Calculations on Y4Sb2O (I4/mmm) with r2SCAN yield a bulk modulus K of 79 GPa.
Calculations on triclinic Ca13Ir2 (P-1, #2) with r2SCAN yield a bulk modulus K of 19 GPa.
Calculations on tetragonal FeCo8 (I4/mmm, #139) with r²SCAN+rVV10 yield a bulk modulus K of 210 GPa.
Calculations on Lu4HfN5 (I4/mmm) with r2SCAN yield a bulk modulus K of 204 GPa.
Experimentally, CaTiO3 (Pnma) has a bulk modulus of 176 GPa. With r²SCAN+U+rVV10, we obtain for orthorhombic CaTiO3 (Pnma) a bulk modulus K of 194 GPa.
With r2SCAN, we obtain for YCu2P2 (P-3m1) a bulk modulus K of 111 GPa.
Calculations on tetragonal Mn2Ni5Ge (P4/mmm, #123) with r2SCAN yield a bulk modulus K of 176 GPa.
Calculations on HoFeO3 (Pnma) with r²SCAN+U yield a bulk modulus K of 199 GPa.
With r2SCAN, we obtain for Er2Hf2O7 (Fd-3m) a bulk modulus K of 188 GPa.
With r2SCAN, we obtain for ScSn2 (I41/amd) a bulk modulus K of 69 GPa.
With r2SCAN, we obtain for monoclinic Y3Zn4Al7 (C2/m, #12) a bulk modulus K of 86 GPa.
With r²SCAN+U, we obtain for K2CoO2 (P21/c) a bulk modulus K of 35 GPa.